Calculated properties

| compound | space group | case | theory | remark | result |
|---|---|---|---|---|---|
| electron-attachment-induced fragmentation of gaseous Sc(OH) into OH⁻ and a neutral scandium atom | - | - | ωB97M-V//ωB97X-D3(BJ) | not checked against measurements; spin-contaminated | thermodynamic threshold energy at 0 K 3.13 eV |
| trimethyl(pyrrolidino)silane adsorbed on amorphous SiO2 with 4.1 F per nm² | - | adsorbed as the whole molecule, 0.69 per square nanometre | HSE06-D3//r²SCAN+rVV10 | not checked against measurements; one small patch, and a learned potential made the glass; the surface is metastable, as it has a lower form | adsorption energy, negative when adsorption is favourable -0.79 eV |
| amorphous gallium-zinc oxide (1:1 Ga:Zn) | - | O atom (bonded to 2 Ga and 1 Zn at 1.84 to 2.06 Å), defect-free quenched configuration #1 | r²SCAN with semicore states | such values missed their lab check; a learned potential made the glass | nuclear quadrupole coupling constant C_Q of ¹⁷O 5.68 MHz |
| Al(acetylacetonate)Cl2/RhAl(110) (Al/Rh-terminated) | - | acac: acetylacetonate | r²SCAN+rVV10//rev-vdW-DF2 | the same calculation in rev-vdW-DF2 missed its lab check on binding energies | adsorption free energy in the harmonic approximation at 200 °C and 10 Pa -0.37 eV; adsorption free energy in the harmonic approximation at 300 °C and 10 Pa -0.04 eV; adsorption free energy in the harmonic approximation at 400 °C and 10 Pa 0.29 eV |
| self-trapped-hole peroxide state (q = +2) in a-In-Ga-Zn-O with In:Ga:Zn = 3:1:2 | - | on atoms within a few Å of an O site at the top of the valence band, originally bonded to Ga at 1.86 Å, Zn at 1.98 Å, Zn at 2.16 Å, In at 2.21 Å | r2SCAN meta-GGA | a learned potential made the glass; not checked against measurements, and a related check on crystals missed; a single hole may be bound too weakly; one site in one model; the holes would rather be in the valence band | effective electron correlation energy (U) 0.06 eV |
| Mo(PF3)6(g) + 2 SiCl4(g) + 4 H2(g) → MoSi2(s) + 6 PF3(g) + 8 HCl(g) | - | - | ωB97M(2) with measured sublimation enthalpies and rev-vdW-DF2's formation energy of the solid | the same calculation in ωB97M-V missed its lab check | ΔH(298 K) of reaction 7.49 eV |
| amorphous HfO2 with 6.7 OH per nm² | - | reaction O-H* + Hf(MeCp)2Me(OMe) → O-Hf(MeCp)2(OMe)* + CH4 (Hf(MeCp)2Me(OMe) = methoxo(methyl)bis(methylcyclopentadienyl)hafnium) at a full inhibitor layer of butylphosphonic acid (bound by BuPO3H2 + OH* → PC4H10O3* + H2O; 3.3 per nm²), less one molecule per cell,, 1.19 nm² cell, gas at 10 Pa | transition-state theory on r²SCAN+rVV10 | not checked against measurements; an unconfirmed saddle; one patch of a glass that a learned potential made; with estimated vibrations | Arrhenius activation energy referenced to the adsorbed state at 250 °C 0.89 eV; log10 of the attempt frequency for reaction from the adsorbed state in s⁻¹ at 250 °C 11.4; log10 of the surface reaction rate constant relative to the adsorbed state, k in s⁻¹, T = 250 °C 2.9; base-10 logarithm of the reactive sticking coefficient, 250 °C -4.8 |
| 3R-MoS2 | R3m, rhombohedral | lanthanum incorporated on the molybdenum sublattice (La_{Mo}), using elemental reference phases for the atomic chemical potentials | HSE06 hybrid DFT | a lower state may be missing; a hybrid suits this metal reservoir poorly; not checked against measurements | E_f(q = 0, EF = E_VBM) 2.71 eV; E_f(q = -1, EF = E_VBM) 2.82 eV |
| the aqueous cleavage of the Si-O bond of SiF3-OSiH3 (a cluster model of SiO2) by acid hydrolysis with H3O⁺ | - | 3 further explicit waters, etchant at 1 mol/L, associative path | LC-ωPBE-D3(BJ)/SMD//B3LYP-D4 | this method missed its lab check; probably too high, as the hydronium must stay beside the bond | Gibbs free energy of activation ΔG‡ at 25 °C for the greatest climb from the reactants or any previously reached minimum 69.6 kJ mol⁻¹; log10 k (Eyring, per bond, k in s⁻¹, 25 °C, 1 M etchant) 0.6 |
| ruthenium cluster containing 6 atoms, supported on titanium(0001) | - | most stable isomer lying flat on the surface | GGA-PBEsol | the program warned about an electronic state; the slab's magnetism may be an artefact | smallest Ru-Ru separation within the cluster 2.79 Å; d_min(Ti_surf) 2.33 Å; net Hirshfeld spin moment of the cluster 0.0 Bohr magnetons; adhesion energy of the cluster to the support, without cluster relaxation energy (positive = attractive) 35.82 eV |
| the reactant complex of the gas-phase protolysis Cu(iPr-amd) + HCOOH → Cu(HCOO) + HiPr-amd | - | singlet; HiPr-amd: N,N'-diisopropylacetamidine, iPr-amd: N,N'-diisopropylacetamidinate | r²SCAN-D4//ωB97X-D3(BJ) | not checked against measurements | enthalpy change from the free reactants at 298 K -97.8 kJ mol⁻¹ |
| pristine p(2×2)-reconstructed Si(100) with buckled dimers | - | C atom (bonded to H and 2 C; one of 2 alike) of intact adsorbed benzene, adsorbed at an areal density of 0.85/nm² | r²SCAN ΔSCF on r²SCAN+rVV10 geometries | not checked against measurements | core-level C 1s binding-energy shift (relative to C bonded to H and 2 C in gaseous C6H6) -1.26 eV; initial-state part of the C 1s shift (relative to C bonded to H and 2 C in gaseous C6H6) 0.70 eV; final-state (screening) part of the C 1s shift (relative to C bonded to H and 2 C in gaseous C6H6) -1.96 eV |
| HCl-induced splitting of InF2(H2O)-OIn(OH)2(H2O) (In2O3 model cluster) at its In–O bond under aqueous conditions | - | reactants plus 3 explicit H2O, preformed etchant complex conc. 1 M, incoming group attaches to the metal first | ωB97M-V/SMD//B3LYP-D4 | this method missed its lab check; the change with temperature is unreliable; the metal has fewer neighbors than in many solids, so may react far more easily than its film; the metal may hold too few waters; ωB97M-V's barriers on metals are below measured ones; forms with a further bridge, which can be much lower, were left out | Gibbs free energy of activation ΔG‡ at 80 °C for the greatest climb from the reactants or any previously reached minimum 54.6 kJ mol⁻¹; log10 of the per-bond transition state theory rate in s⁻¹ at 80 °C with 1 M preformed etchant complex 4.8 |
| isolated S⁰–Co⁰ atom pair | - | state: lowest found, energy reference: free atoms | scalar-relativistic LDA | not checked against measurements | pair interaction energy at an interatomic distance of 0.5 Å 828.8 eV; pair interaction energy at an interatomic distance of 0.6 Å 477.2 eV; pair interaction energy at an interatomic distance of 0.7 Å 269.6 eV; pair interaction energy at an interatomic distance of 0.8 Å 149.4 eV; pair interaction energy at an interatomic distance of 0.9 Å 85.25 eV; pair interaction energy at an interatomic distance of 1 Å 50.10 eV |
| hydroxyl-covered (0001) face of hexagonal La2O3 with an areal density of 10.0 OH nm⁻² | - | reaction O-H* + Hf(NEtMe)4 → O-Hf(NEtMe)3* + HNEtMe (first ligand exchange), in-plane supercell area 1.20 nm² | ωB97M-V//r²SCAN+rVV10 | r2SCAN+rVV10 missed its lab check on barriers; crowded by its periodic images | forward reaction barrier from the adsorbed state 0.39 eV; transition-state energy relative to the separated reactants -1.68 eV; barrier for the back reaction of the adsorbed products 1.16 eV |
| In1 P1 | F-43m, cubic | Fe_In at the (111) intrinsic stacking fault, in the q = 0 charge state | PBEsol on rescaled r²SCAN geometries (VASP) | not checked against measurements | E_seg at the site nearest the fault plane, negative for binding 0.002 eV; ΔE_seg (most favorable site near the fault, negative = segregation favored) -0.006 eV |